DFT (PBEsol) run on TiPdPt [P63/mmc] finished: bulk modulus B0 = 210 GPa